Calculated properties

PBEsol + SOC predicts that CaAuAl (Pnma) has a superconducting temperature at other mu star (0.10) of 0.00 K and a superconducting temperature at other mu star (0.16) of 0.00 K.
DFT-r2SCAN predicts that ScPd6Sb (No. 123) has a superconducting temperature at other mu star (0.10) of 0.16 K and a superconducting temperature at other mu star (0.16) of 0.00 K.
DFT-r2SCAN gives Zr5Rh3 (No. 193) a superconducting temperature at other mu star (0.10) of 8.9 K and a superconducting temperature at other mu star (0.16) of 6.4 K.
DFT-r2SCAN predicts that Y3PdAl3Si2 (No. 189) has a superconducting temperature at other mu star (0.10) of 1.8 K and a superconducting temperature at other mu star (0.16) of 0.41 K.
PBEsol + SOC gives TiNiIr (No. 194) a superconducting temperature at other mu star (0.10) of 0.22 K and a superconducting temperature at other mu star (0.16) of 0.00 K.
DFT-r2SCAN gives Zr3ZnN (No. 63) a superconducting temperature at other mu star (0.10) of 2.5 K and a superconducting temperature at other mu star (0.16) of 0.84 K.
PBEsol + SOC gives HfZr2C3 (No. 164) a superconducting temperature at other mu star (0.10) of 0.00 K and a superconducting temperature at other mu star (0.16) of 0.00 K.
PBEsol + SOC predicts that HfTi3N4 (No. 65) has a superconducting temperature at other mu star (0.10) of 12 K and a superconducting temperature at other mu star (0.16) of 6.5 K.
DFT-r2SCAN gives L12 Pt3Zn (Pm-3m) a superconducting temperature at other mu star (0.10) of 2.2 K and a superconducting temperature at other mu star (0.16) of 0.81 K.
DFT-PBEsol gives Pd7P3 (R-3) a superconducting temperature at other mu star (0.10) of 1.3 K and a superconducting temperature at other mu star (0.16) of 0.41 K.
DFT-r2SCAN predicts that L21 LuCu2In has a superconducting temperature at other mu star (0.10) of 0.11 K and a superconducting temperature at other mu star (0.16) of 0.00 K.
PBEsol + SOC gives HfTiN2 (No. 141) a superconducting temperature at other mu star (0.10) of 15 K and a superconducting temperature at other mu star (0.16) of 9.1 K.
PBEsol + SOC gives rocksalt HfC a superconducting temperature at other mu star (0.10) of 0.00 K and a superconducting temperature at other mu star (0.16) of 0.00 K.
DFT-r2SCAN gives HfAu3 (No. 59) a superconducting temperature at other mu star (0.10) of 0.32 K and a superconducting temperature at other mu star (0.16) of 0.00 K.
DFT-r2SCAN predicts that MgGa (No. 88) has a superconducting temperature at other mu star (0.10) of 1.7 K and a superconducting temperature at other mu star (0.16) of 0.54 K.
DFT-r2SCAN predicts that NiAs-type IrSn has a superconducting temperature at other mu star (0.10) of 0.19 K and a superconducting temperature at other mu star (0.16) of 0.00 K.